With rev-vdW-DF2//r2SCAN+rVV10, we obtain for fluorinated α-Al₂O₃(0001) (15.3 bridging F/nm²) with adsorbed F₂ (coverage 0.73 per nm², intact) (remark: not checked against measurements) an adsorption energy (negative if bound) of -0.07 eV. Calculations on gaseous NbBr3 with PBE0-D3(BJ) yield an energy of the broken-symmetry singlet relative to the triplet of 24.0 kJ/mol. With PBE0-D3(BJ)//ωB97X-D3(BJ), we obtain for the gas-phase ion-pair formation e⁻ + InO(OH) → In(OH)⁺ + O⁻ + e⁻ (remark: not checked against measurements) a thermochemical threshold energy at 0 K of 9.85 eV. Calculations on a F_O center in m-ZrO₂ (threefold O site, charge +1) with r2SCAN meta-GGA yield a distance from F to Zr (the nearest Zr) of 2.17 Å, a stretching force constant between F and Zr (the nearest Zr) of 4.0 eV/Å², a distance from F to Zr (the 2nd nearest Zr) of 2.20 Å, a stretching force constant between F and Zr (the 2nd nearest Zr) of 2.7 eV/Å², a distance from F to Zr (the 3rd nearest Zr) of 2.30 Å and a stretching force constant between F and Zr (the 3rd nearest Zr) of 1.2 eV/Å².